First-principles data

- Y2O3 (R-3): diffusion Monte Carlo on cohesion (with LDA's fixed nodes, against r2SCAN) ΔE_coh (DMC − DFT) 0.12 eV atom⁻¹
- Al2Be9P8 (P-4, No. 81): diffusion Monte Carlo on cohesion (with LDA's fixed nodes, against r2SCAN) ΔE_coh (DMC − DFT) -0.22 eV atom⁻¹
- ordered BeSe0.5S0.5 (I-42d, No. 122): diffusion Monte Carlo on cohesion (with LDA's fixed nodes, against r2SCAN+rVV10) ΔE_coh (DMC − DFT) -0.27 eV atom⁻¹
- strontium diiodide (Pnma, No. 62): diffusion Monte Carlo on cohesion (with LDA's fixed nodes, against r2SCAN+rVV10) ΔE_coh (DMC − DFT) -0.09 eV atom⁻¹
- chloryl fluoride (Cm, No. 8): diffusion Monte Carlo on cohesion (with LDA's fixed nodes, against r2SCAN+rVV10) ΔE_coh (DMC − DFT) -0.32 eV atom⁻¹
- tellurium(IV) oxide (Fdd2, No. 43): diffusion Monte Carlo on cohesion (with LDA's fixed nodes, against r2SCAN+rVV10) ΔE_coh (DMC − DFT) -0.36 eV atom⁻¹
- CaMg2Sb2 (P-3m1, No. 164): diffusion Monte Carlo on cohesion (with LDA's fixed nodes, against r2SCAN) ΔE_coh (DMC − DFT) -0.15 eV atom⁻¹
- NaBeSb (P63/mmc): diffusion Monte Carlo on cohesion (with LDA's fixed nodes, against r2SCAN) ΔE_coh (DMC − DFT) -0.16 eV atom⁻¹
- iodine oxide trifluoride (Cm, No. 8): diffusion Monte Carlo on cohesion (with LDA's fixed nodes, against r2SCAN+rVV10) ΔE_coh (DMC − DFT) -0.23 eV atom⁻¹
- anti-Ruddlesden-Popper Ca4OSb2 (I4/mmm, No. 139): diffusion Monte Carlo on cohesion (with LDA's fixed nodes, against r2SCAN) ΔE_coh (DMC − DFT) -0.19 eV atom⁻¹
- 3R-zirconium(II) chloride: diffusion Monte Carlo on cohesion (with LDA's fixed nodes, against r2SCAN+rVV10) ΔE_coh (DMC − DFT) -0.11 eV atom⁻¹
- potassium tetrafluorochlorate(III) (I4/mcm, No. 140): diffusion Monte Carlo on cohesion (with LDA's fixed nodes, against r2SCAN+rVV10) ΔE_coh (DMC − DFT) -0.28 eV atom⁻¹